HSE06 ΔSCF on r²SCAN+rVV10 geometries predicts that a surface Si atom (bonded to F and 3 O, and to N of the adsorbate; 1.2 Å below the adsorbate-free surface's top heavy atom) beside intact adsorbed HNMe2 on α-cristobalite SiO2(101) with 4.9 F per nm² (coverage 0.61 per nm²) (remark: its lab check passed, but had no case like this) has a Si 2p3/2 BE (vs. E_vac of the adsorbate-free surface, one-point calibration to experiment) of 109.75 eV and a XPS chemical shift of Si 2p3/2 from the substrate component of -0.09 eV.

r²SCAN+rVV10//rev-vdW-DF2 gives CH2CO adsorbed on the Ru (10-11) facet (remark: the same calculation in rev-vdW-DF2 missed its lab check) a surface binding energy of the adsorbate, Eb (negative if bound) of -2.88 eV and a formation energy taking CH4(g), H2O(g) and H2(g) as reference states of 1.41 eV.

transition-state theory on PBEsol with r²SCAN+rVV10's prefactor gives a lone Cu adatom on a double pseudomorphic Zn layer supported on Cu(111) (remark: not checked against measurements; the adatom is metastable, as it's lower once it enters or rearranges the surface; the added element's arrangement is assumed; only a scale, as the barrier is under 3 kT) a site-to-site jump frequency per path along the easiest direction at 25 °C of 5.2e+11 s⁻¹, a site-to-site jump frequency per path along the easiest direction at 100 °C of 7.1e+11 s⁻¹, a site-to-site jump frequency per path along the easiest direction at 250 °C of 1e+12 s⁻¹ and a site-to-site jump frequency per path along the easiest direction at 400 °C of 1.2e+12 s⁻¹.

PBEsol (partly with r²SCAN force constants) + T-matrix and Boltzmann transport gives a substitutional vanadium impurity at the hafnium site in monoclinic hafnium(IV) oxide (defects of charge +1 at 1×10²⁰ cm⁻³, no scattering by free electrons or holes, mean over crystal directions) (remark: the same calculation in r2SCAN missed its lab check on dopants that give free carriers; the host's anharmonic force constants fit less well than usual) a phonon thermal conductivity at 300 K with the defect's mass mismatch but unchanged force constants of 12.4 W m⁻¹ K⁻¹.

LAK on r²SCAN geometries predicts that an O atom (bonded to 4 In; 3.67 Å from the defect) at interstitial H (charge +1; as a hydroxyl; nearest metals Ga at 2.4 Å, In at 2.6 Å, In at 2.9 Å, In at 3.1 Å and In at 3.3 Å) in amorphous InGaZnO_x (In/Ga/Zn molar ratio 10/1/1) (remark: such values missed their lab check; a learned potential made the glass; includes a lasting rearrangement of the glass) has a ¹⁷O C_Q of -2.73 MHz.

r²SCAN+rVV10 predicts that cerium-doped HfO2 in the polar Pca2_1 phase, Ce on 3.12% of cation sites (all stresses relaxed to zero, one SQS model Hf31CeO64, homogeneous (not domain-wall) switching with polar and spacer layers swapped) (remark: not checked against measurements; another path to the same state is lower) has a polarization reversal barrier of 88.3 meV per formula unit.

RPBE gives cubic nickel monoaluminide [#221] (strained along the (111) plane normal, no lateral cell relaxation) (remark: past the first instability in r2SCAN) a Cauchy stress at 33% tensile strain of 23.2 GPa and a Cauchy stress at 36% tensile strain of 22.9 GPa.

rev-vdW-DF2 gives an ordered monolayer of the alkyne C8H6 (R-C≡CH → RCC* + ½ H2, R = phenyl) on bare Mo(110) (remark: this kind of calculation missed its lab check) a most stable coverage by energy per molecule (among 3.58, 4.09 and 4.77) of 3.58 molecules/nm².

r²SCAN+rVV10 gives SiH2Cl2 adsorbed on the clean NiSi(010) surface, indexed in the Pnma setting with b shortest (coverage 0.89 per nm², reacted: split into SiH2Cl (on Ni and Si) and Cl (on Si), 1 Si-Cl bond opened) (remark: not checked against measurements; the thin slab distorts; the surface is metastable, as it has a lower form; other products may be lower) an adsorption energy with surface reaction, referenced to the gas-phase molecule (exothermic negative) of -1.96 eV.

r²SCAN-D4//ωB97X-D3(BJ) gives the gas-phase dissociative ionization e⁻ + RhHCl2 → RhCl2⁺ + H + 2 e⁻ (remark: not checked against measurements; a ground state's spin is unsure) an Eth (thermochemical, 0 K) of 12.24 eV.

one-shot HSE06 on r²SCAN+rVV10 orbitals and geometries gives a free-standing (101) film of 6 cation layers cut from rutile (P42/mnm) TiO2 (at -2% biaxial strain, bare) (remark: not checked against measurements; one-shot gaps come out too wide in this compound; the k-mesh can miss a band edge) an electron affinity referenced to the mean vacuum level of the two surfaces of 3.71 eV and a calculated band gap (counting any surface states) of 4.06 eV.

r²SCAN+rVV10 predicts that the reaction Si2H6(g) + H* → Si2H5* + H2(g) (exchange with a surface group; the molecule's Si atom gives one of its own H atoms to the leaving group, and takes the surface's) at a surface Ge atom on H-covered Ge(111) (1.25 nm² supercell) has a lower limit of the transition-state imaginary frequency of 764 cm^-1.

PBEsol ΔSCF on r²SCAN+rVV10 geometries predicts that an N atom (in C9H17N2Zr; bonded to 2 C and Zr, and to Zn of the surface; one of 2 alike) of reacted ZrCp(NMe2)3 (split into C9H17N2Zr (on O and Zn) and C2H6N (on Ga)) on bare amorphous InGaZnO4 (coverage 0.86 per nm²) (remark: not checked against measurements; one small patch, and a learned potential made the glass; other products may be lower) has a N 1s XPS peak shift on the binding-energy scale, referenced to the N site bonded to 2 C and Zr in the gas-phase ZrCp(NMe2)3 precursor of 1.62 eV.

r²SCAN+rVV10 predicts that a 3-layer stack of H-MoTe2 in AbA BaB AbA stacking (sites lettered from the bottom, anions in capitals) (remark: not checked against measurements) has a Γ-point valence band edge referenced to the upper vacuum level of -5.005 eV, a wavefunction weight on layer 1 from the bottom at the valence band edge Ev of 20 %, a wavefunction weight on layer 2 from the bottom at the valence band edge Ev of 60 %, a wavefunction weight on layer 3 from the bottom at the valence band edge Ev of 20 %, a conduction band minimum at 0.60 of the way along Γ–K relative to the top vacuum level of -3.969 eV and a projected weight of the lowest-energy conduction band state on layer 1 from the bottom of 25 %.

optB86b-vdW on r²SCAN geometries predicts that copper diffusion via vacancies in hexagonal tantalum disilicide [#180] (substitutional on the Ta site, paired with a Ta vacancy, chemical potentials limited by the elemental phases or spontaneous vacancy formation, competing compounds neglected) (remark: the same calculation in r2SCAN missed its lab check; an upper bound; diffusion in real samples may be far faster) has a Q with thermal equilibrium vacancies (Ta-rich limit) of 8.13 eV and a Q with thermal equilibrium vacancies (Si-rich limit) of 6.77 eV.

DFT-HSE06 predicts that a vacancy of As in zinc-blende GaAs [F-43m] (charge +2, spin 1/2, about C3v symmetry, nucleus: Ga with 4 As at 2.45 to 2.46 Å, 7.83 Å from the atom with the most spin, mean of 6 alike) (remark: this charge is never the stable one; rough, as it's sensitive to the k-mesh; the isotropic part lacks core polarization) has a ⁶⁹Ga A-tensor eigenvalue of least magnitude of 12.0 MHz, a middle principal value of A(⁶⁹Ga) by magnitude of 12.4 MHz and a gallium-69 hyperfine parameter along the principal axis of strongest coupling of 13.4 MHz.